- Sr3Zn3Al (Cmcm, no. 63): r²SCAN volume 27.5 Å³ per atom
- half-Heusler ZrIrAs (F-43m): r²SCAN density 10.37 g/cm³, energy above competing phases -44 meV/atom, cohesive energy 6.29 eV/atom
- HoBiS3 (R3c), (0001) surface: r²SCAN surface energy 0.50 J/m²
- Ac6NpO12 (R-3), temperature: 300, grain: 50: Boltzmann equation in PET-OMat, on a structure that the potential relaxed and DFT didn't (remark: without scattering by spins) lattice thermal conductivity along b at 300 K by the Boltzmann equation in a learned potential 3.15 W/(m K), lattice thermal conductivity along c at 300 K by the Boltzmann equation in a learned potential 3.73 W/(m K), mean lattice thermal conductivity in grains of 50 nm at 300 K by the Boltzmann equation in a learned potential 2.01 W/(m K)
- Y2S (P4/nmm, no. 129): r²SCAN volume 25.9 Å³ per atom
- HfFe2Si2 (Pbcm), (110) surface: r²SCAN surface energy 2.10 J/m²
- CaTaB4 (P6/mmm, no. 191): r²SCAN bulk modulus 200 GPa
- Ti3SnC2 MAX phase (P63/mmc): r²SCAN formation energy -0.89 eV per atom
- NbMo2O6 (P42/mnm): r²SCAN largest atomic moment 0.95 μB, magnetisation 0.00 T
- α-Ta5Si3: G0W0 from r²SCAN lifetime of electrons at 2 eV by G0W0 9.3 fs, inelastic mean free path of electrons at 2 eV by G0W0 3.0 nm, inelastic mean free path of electrons at 5 eV by G0W0 0.6 nm, lifetime of holes at 2 eV by G0W0 7.0 fs, inelastic mean free path of holes at 2 eV by G0W0 1.2 nm
- CuHgMn2O6 (C2/m, no. 12): HSE06, on the structure from r²SCAN+U, of the electrons alone, at long wavelengths refractive index 2.260, birefringence 0.333
- Sc2RuIn (Fm-3m, no. 225), (110) surface plane: r²SCAN surface energy 1.32 J/m²